Calculated properties

Task: estimate the harmonic transition-state theory on r2SCAN+rVV10//rev-vdW-DF2 result for AlH3Cl(ads) → AlH2Cl(ads) + H(ads) on Al-terminated Ni2Al3(10-11) (remark: the same calculation in rev-vdW-DF2 missed its lab check on barriers).
Answer: log10 of the forward rate constant in s⁻¹ (200 °C) 8.3, log10 of the forward rate constant in s⁻¹ (300 °C) 9.3, log10 of the forward rate constant in s⁻¹ (400 °C) 10.0 and log10 of the backward rate constant in s⁻¹ (300 °C, per site at unit coverages) 9.4

Task: estimate the r2SCAN meta-GGA result for titanium at the Σ19 (331)[1-10] symmetric tilt grain boundary in face-centered cubic aluminum (most stable site, one solute atom per 0.87 nm²) (remark: may depend on the cell's size).
Answer: shortest Ti-Al distance from the solute 2.75 Å and Voronoi volume of the Ti solute 15.7 Å³

Q: What does r2SCAN meta-GGA give for a Ga atom (bonded to 4 O; 2.44 Å from the defect) at interstitial H (charge +1; as a hydroxyl; nearest metals Ga at 2.3 Å, Zn at 2.4 Å, Ga at 2.4 Å, Ga at 2.6 Å and Zn at 2.7 Å) in amorphous Ga-Zn oxide (Ga:Zn = 1:2) (remark: not checked against measurements; a learned potential made the glass; without the cell's charged background, about 0.2 eV higher per unit of positive charge; with the core hole its sign may differ)?
A: The initial-state Ga 1s binding-energy shift (relative to its element's mean in the defect-free film) is -0.38 eV and the initial-state Ga 1s binding-energy shift (relative to the same atom without the defect) is -0.03 eV.

Task: estimate the HSE06 on r2SCAN geometries result for an O atom (bonded to 3 In and 1 Ga at 1.88 to 2.35 Å) in amorphous In-Ga-Zn oxide (In:Ga:Zn = 3:2:1) (defect-free, quenched sample 6) (remark: such values missed their lab check; a learned potential made the glass).
Answer: quadrupole coupling C_Q of ¹⁷O 2.78 MHz

Task: estimate the LAK on r2SCAN geometries result for a Ga atom (bonded to 4 O; 3.97 Å from the defect) at interstitial H (charge -1; as a hydroxyl; nearest metals Zn at 2.3 Å, Zn at 2.5 Å, Zn at 2.6 Å, Zn at 2.6 Å and Ga at 2.8 Å) in amorphous Ga-Zn oxide (Ga:Zn = 1:1) (remark: such values missed their lab check; a learned potential made the glass; metals trap two of the electrons).
Answer: quadrupole coupling C_Q of ⁷¹Ga -8.3 MHz

Task: estimate the LAK on r2SCAN geometries result for a Ga atom (neighbours O at 1.83, 1.87, 1.93, 2.03 and 2.09 Å; nearest metal Ga at 3.01 Å; 2.85 Å from the defect) at interstitial H (charge +1; as a hydroxyl; nearest metals Ga at 2.6 Å, Ga at 2.6 Å, In at 2.7 Å, Zn at 2.8 Å and Ga at 2.8 Å) in amorphous phase of In-Ga-Zn-O with 2:3:1 cation stoichiometry (remark: such values missed their lab check; a learned potential made the glass; includes a lasting rearrangement of the glass).
Answer: quadrupole coupling C_Q of ⁷¹Ga 15.6 MHz and field-gradient asymmetry η 0.76

Q: What does HSE06-D3(BJ)//r2SCAN+rVV10 give for the reaction Al(PEt3)* + 3 F* → Al vacancy + AlF3(PEt3)(g) at a top Al atom (originally bonded to 3 F and 3 O) on (0001) surface of fluorinated α-Al2O3, 10.2 F atoms/nm² (in a rebuilt form of the surface, 1.37 nm² cell) (remark: not checked against measurements; the surface has many rebuilt forms, and lower ones may exist)?
A: The desorption energy of the etch product is 5.22 eV.

Q: What does GGA-PBEsol give for the band of the antisymmetric Zr-O stretch of O bonded to Hf and two Zr (mixed with the skeletal bend at Hf bonded to three Cl and three O; one mode per cell) at the reacting site after the step O-H* + HfCl4 → O-HfCl3* + HCl on hydroxylated monoclinic ZrO2(001), with 7.5 bridging OH per nm² (1.1 nm² cell) (remark: not checked against measurements; the product may have lower forms; less sure, as it couples to atoms that were held)?
A: The infrared intensity (per cell, field normal to the surface) is 3.1 km/mol.

Task: estimate the HISS result for an O-vacancy–2H complex near the interface of an orthorhombic Hf0.5Zr0.5O2(100) layer on amorphous SiO2 (3.0 Å into the orthorhombic Hf0.5Zr0.5O2 from interface 1) (remark: one site in one model; a nearby site is lower; a lower state of another sort isn't counted; not checked against measurements).
Answer: binding energy (positive if bound) relative to 2 free H atoms (charge +2 before and after) 4.39 eV

Task: estimate the harmonic transition-state theory on RPBE//rev-vdW-DF2 result for CH3N(ads) → CH3(ads) + N(ads) on Al-terminated NiAl(100).
Answer: log10 of the forward rate constant in s⁻¹ (200 °C) -3.3, log10 of the forward rate constant in s⁻¹ (300 °C) -0.2, log10 of the forward rate constant in s⁻¹ (400 °C) 2.0 and log10 of the backward rate constant in s⁻¹ (300 °C, per site at unit coverages) -9.3

Task: estimate the r2SCAN+rVV10 result for a C atom (in CH3; bonded to 3 H, and to Ti of the surface) of the adsorbed product of the step InMe3 → InMe2* + Me* on bare rutile TiO2(110) (coverage 0.87 per nm²) (remark: the product may have lower forms).
Answer: bond length C-H 1.09 Å, bond length C-Ti (to the surface) 2.07 Å and height above the adsorbate-free surface's top heavy atom 1.2 Å

Task: estimate the G0W0@ωB97X-D3(BJ)//ωB97X-D3(BJ) result for gaseous CuCp(SMe2) (name: (cyclopentadienyl)(dimethyl sulfide)copper) (remark: not checked against measurements).
Answer: binding energy of occupied level 7 (counted from the highest, with levels of like energy grouped) 12.3 eV, binding energy of occupied level 8 (counted from the highest, with levels of like energy grouped) 12.9 eV, binding energy of occupied level 9 (counted from the highest, with levels of like energy grouped) 12.9 eV, binding energy of occupied level 10 (counted from the highest, with levels of like energy grouped) 13.6 eV, binding energy of occupied level 11 (counted from the highest, with levels of like energy grouped) 15.0 eV and binding energy of occupied level 12 (counted from the highest, with levels of like energy grouped) 15.4 eV

Task: estimate the r2SCAN+rVV10 result for wurtzite AlN with Sr on 12.5% of the cation sites and Hf on 12.5% of the cation sites (stress-free, one quasi-random Al36Sr6Hf6N48 cell, lowest unconstrained path found for polarization reversal in 48 formula units) (remark: not checked against measurements).
Answer: switching barrier 45.3 meV per formula unit

Q: What does HSE06 hybrid DFT give for a Si vacancy near the interface of SiO2 on 4H-SiC(1-100) (2.1 Å into the 4H-SiC from interface 2, at a site bonded to 4 C) (remark: one site in one model; the defect moves or rebonds away from this site)?
A: The net spin moment (charge state +2) is 0.00 μB and the shortest distance across the vacancy, C-C (charge state +2) is 1.48 Å.

Task: estimate the optB88-vdW//rev-vdW-DF2 result for the elementary step CO* → C* + O* on a NbSi2(10-12) slab with Si termination and 13.7 Si/nm² precoverage (1.53 nm² cell) (remark: the same calculation in rev-vdW-DF2 missed its lab check on clean surfaces' barriers; the layer has a lower arrangement that the search missed; the surface itself rearranges).
Answer: reverse activation barrier from the separately adsorbed products 2.08 eV, energy of the transition state relative to the gas-phase reactant -0.39 eV and energy of the transition state less that on the clean surface, both relative to the gas -0.04 eV

Q: What does rev-vdW-DF2 give for the reaction N2H4* → NH2NH* + H* on Mo(110) precovered with 2.3 (EtCp) per nm² (1.75 nm² cell) (remark: this method missed its lab check on clean surfaces' barriers; any barrier to entering the layer is left out)?
A: The energy of the transition state relative to the gas-phase reactant is -0.51 eV.

Q: What does PBEsol ΔSCF on r2SCAN+rVV10 geometries give for an F atom (bonded to C) of intact adsorbed CF on Ru(0001), with a quarter layer of O in hcp hollows (2×2) (coverage 0.99 per nm²) (remark: not checked against measurements; at best metastable, as a reacted form is lower)?
A: The core-level F 1s binding-energy shift (relative to F bonded to H in gaseous HF, after adding the adsorbate-free surface's work function) is -3.25 eV.

Task: estimate the HSE06 on r2SCAN geometries result for the metal with the most spin at an O vacancy holding one H (charge 0; with one electron trapped on metals) in amorphous InGaZnO4 (cooled at 3 K/ps) (remark: not checked against measurements; a learned potential made the glass; this method's Ga and In couplings were 30 to 70% too small in two measured radicals; the isotropic part lacks core polarization; such forms are almost never the stable ones; most sites may ionize in a larger cell; some sites aren't minima in HSE06).
Answer: isotropic ¹¹⁵In hyperfine coupling (mean over 6 sites where that is In) 3207 MHz, isotropic ¹¹⁵In hyperfine coupling (lowest of 6 sites where that is In) 1239 MHz, isotropic ¹¹⁵In hyperfine coupling (highest of 6 sites where that is In) 7454 MHz and scatter (1σ) of the isotropic ¹¹⁵In hyperfine coupling (over 6 sites where that is In) 2250 MHz

Q: What does harmonic transition-state theory on RPBE//rev-vdW-DF2 give for SiH3Cl(ads) → SiH3(ads) + Cl(ads) on acac-precovered (2.6 nm⁻²) Co/Si-terminated CoSi(100) (1.56 nm² cell, acac: acetylacetonate) (remark: the barrier may be too high, as the path starts above the reactants' lowest state)?
A: The log10 of the backward rate constant in s⁻¹ (300 °C, per site at unit coverages) is 5.5 and the log10 of the reaction probability per collision from the gas (300 °C, if the layer doesn't block it) is -15.9.

Task: estimate the HSE06 hybrid DFT result for O substituting for C next to Ga substituting for Si in 4H-SiC (space group P63mc) (in its lowest form at each charge) (remark: it may have changed its form; not checked against measurements).
Answer: transition level above the valence band top at -2% biaxial strain in the (001) plane (0/-1) 2.907 eV

Q: What does CCSD(T)//ωB97X-D3(BJ) give for the gas-phase dissociation Si(NiPr2) → Si + NiPr2 (remark: not checked against measurements)?
A: The bond dissociation energy at 0 K is 3.88 eV.

Task: estimate the ωB97M-V//r2SCAN+rVV10 result for acetylacetone (enol) adsorbed on AlN(10-10), with one NH2 on each top Al and one H on each top N (coverage 1.08 per nm², reacted: split into C5H7O2 (unbound) and H (on N), 1 O-H bond opened) (remark: not checked against measurements; other products may be lower).
Answer: reactive adsorption energy from the gas (negative if exothermic) -1.22 eV

Q: What does r2SCAN+rVV10 give for a neutral Te atom on Si's site in clean Si(001)-2×1 terminated by a monolayer of Sb (2.36 nm² cell)?
A: The mean length of the Te atom's bonds to the host (in the second atomic layer) is 2.83 Å, the mean length of the Te atom's bonds to the host (in the third atomic layer (between the dimer rows)) is 2.70 Å, the mean length of the Te atom's bonds to the host (in the fourth atomic layer (under a dimer row)) is 2.66 Å, the mean length of the Te atom's bonds to the host (in the sixth atomic layer) is 2.67 Å and the mean length of the Te atom's bonds to the host (in the ninth atomic layer) is 2.67 Å.

Task: estimate the HSE06 on r2SCAN+rVV10 geometries result for an unsupported 6-cation-layer (001) slab cleaved from ferroelectric o-Hf0.5Zr0.5O2 (Pca21) (polar axis c, Hf and Zr in alternate planes, with 2 × (O replaced by NH) on each face per 26 Å² cell, faces named by its polarization as cut) (remark: not checked against measurements; the film left that phase as it relaxed, and what it became depends on the search; rough, as the bare film leaves this phase).
Answer: energy change from the bare film (per O replaced by NH, taking up NH3 and giving off H2O, negative if favorable) 0.993 eV

Q: What does HSE06 on r2SCAN geometries give for Ta-doped Zn2SnO4 (P4122), 12.5% Ta_Sn, 1.5×10²¹ cm⁻³ (periodic array of neutral dopants, at the undoped r2SCAN lattice, no spin-orbit coupling) (remark: this method missed its lab check)?
A: The optical effective mass along c (undoped host with as many electrons in rigid bands) is 0.449 m_e and the optical effective mass perpendicular to c (undoped host with as many electrons in rigid bands) is 0.457 m_e.

Q: What does HSE06 on r2SCAN geometries give for an In atom (bonded to 5 O at 2.08 to 2.19 Å) in amorphous In-Zn-O with In:Zn = 2:1 (defect-free, quenched sample 3) (remark: such values missed their lab check, which had only other elements; a learned potential made the glass)?
A: The quadrupole coupling C_Q of ¹¹⁵In is 134 MHz.

Q: What does r2SCAN meta-GGA give for an extra carbon atom in an interstitial position near the Al2O3/SiC(0001) boundary (4H polytype) (0.5 Å into the amorphous Al2O3 from interface 2, the C face, (000-1), of 4H-SiC against Al2O3, bonded to 1 C + 3 Si at charge +2, bonded to 2 Al + 1 C + 1 Si at charge -4) (remark: one site in one model; shallow levels aren't counted; includes a wider rearrangement of the stack; involves a charge that breaks a bond of the interface's own; its depth differs with its charge)?
A: The stable charge with the Fermi level at the VBM of 4H-SiC is 2 e and the stable charge with the Fermi level at the CBM of 4H-SiC is -3 e.

Q: What does r2SCAN-D4/SMD//B3LYP-D4 with no outer waters and a literature proton hydration energy give for the deprotonation of [Cd(C2O4)(H2O)4] in water to give [Cd(C2O4)(OH)(H2O)2]⁻, H2O and H⁺ (ligand, in any protonation state: oxalate) (remark: the same calculation in ωB97M-V/SMD missed its lab check; the method's mean absolute error on like measurements is 4.0 log units)?
A: The pKa at 25 °C is 10.8.

Q: What does LAK on r2SCAN geometries give for a Ga atom (bonded to 4 O; 3.56 Å from the defect) at interstitial H (charge +1; as a hydroxyl; nearest metals Zn at 2.3 Å, In at 2.6 Å, Ga at 2.8 Å, Zn at 2.9 Å and Ga at 2.9 Å) in amorphous In-Ga-Zn oxide (In:Ga:Zn = 1:3:2) (remark: such values missed their lab check; a learned potential made the glass; includes a lasting rearrangement of the glass)?
A: The quadrupole coupling C_Q of ⁷¹Ga is 11.8 MHz.

Q: What does GGA-PBEsol give for Ar migration by the interstitial mechanism in CaF2 (space group Fm-3m) (path: the lowest for long-range travel, charge 0) (remark: not checked against measurements)?
A: The lowest principal value of the saddle's elastic dipole less the ground state's orientation average (positive if it expands the crystal) is -3.1 eV, the middle principal value of the saddle's elastic dipole less the ground state's orientation average (positive if it expands the crystal) is 1.8 eV and the highest principal value of the saddle's elastic dipole less the ground state's orientation average (positive if it expands the crystal) is 6.8 eV.

Task: estimate the LDA on r2SCAN+rVV10 geometries result for a short-circuited Pd(111)/Hf0.5Zr0.5O2(001)/Pd(111) capacitor with a polar Pca2_1 film (8 cation planes thick, ordered alloy, fcc Pd strained to fit the film, abrupt single-domain model, polarization counted from cubic fluorite) (remark: not checked against measurements; the electrode is strained by up to 5.4%).
Answer: out-of-plane electric field in the film (negative if it opposes the polarization) 3.5 MV/cm

Task: estimate the HSE06 on r2SCAN geometries result for an O atom (bonded to 4 In at 2.08 to 2.36 Å) in amorphous In-Ga-Zn oxide (In:Ga:Zn = 10:1:1) (defect-free, quenched sample 5) (remark: such values missed their lab check; a learned potential made the glass).
Answer: quadrupole coupling C_Q of ¹⁷O 3.61 MHz